We ran r2SCAN+rVV10 on MoOCl4 adsorbed on a full inhibitor layer of ethanol (bound by EtOH → C2H5O* + ½ H2; 6.7 per nm²), less one molecule per cell, on bare W(110) (1.48 nm² cell) (remark: the inhibitors move aside, over an unknown barrier; the reference layer relaxed to a lower form) and found that its minimum interatomic distance between O of the adsorbed molecule and W of the substrate surface is 2.03 Å, its minimum interatomic distance between Mo of the adsorbed molecule and W of the substrate surface is 2.52 Å, its height of the precursor's Mo relative to the undisturbed layer's topmost non-H atom is -2.5 Å and its net molecular charge in the adsorbed state (Bader partitioning) is -2.78 e.